Computed values

Q: What does PBEsol give for HfNb2VN4 (space group P3m1)?
A: The bulk modulus B is 318 GPa.

Task: estimate the MACE-MPA-0 (machine-learned potential) result for BaZnSi3 (space group I4mm).
Answer: bulk modulus B 59 GPa

Task: estimate the PET-OMat-S (machine-learned potential) result for SnCuNi2 (space group I-4m2, No. 119).
Answer: bulk modulus B 145 GPa

Q: What does PBEsol give for NaKAsH (space group P3m1, No. 156)?
A: The bulk modulus B is 18 GPa.

Q: What does PET-OMat-S (machine-learned potential) give for LiY2Mg (space group P4mm, No. 99)?
A: The bulk modulus B is 32 GPa.

Task: estimate the LDA result for Cd3ZnSeTe3 (space group Pmm2, No. 25).
Answer: bulk modulus B 50 GPa

Task: estimate the HSE06 result for Cd3Ba2Ge (space group R-3m, No. 166).
Answer: bulk modulus B 35 GPa

Q: What does PET-MAD-S 1.6 (machine-learned potential) give for ordered Sn0.4Ge0.2Si0.4 (space group R-3m, No. 166)?
A: The bulk modulus B is 59 GPa.

Task: estimate the PET-OMAD-S (machine-learned potential) result for Pt3Hf2Sc (space group P4/mmm, No. 123).
Answer: bulk modulus B 147 GPa

Q: What does PBEsol give for Ga3In3Sc2N8 (space group P3m1, No. 156)?
A: The bulk modulus B is 153 GPa.

Task: estimate the LDA+U result for PdO2 (palladium(IV) oxide) (space group R-3m, No. 166) (remark: doubtful: it relaxed to a cell whose proportions differ from the given one's by over 8%).
Answer: bulk modulus B 106 GPa

Task: estimate the PBEsol result for Al2PtBa (space group R-3m, No. 166).
Answer: bulk modulus B 62 GPa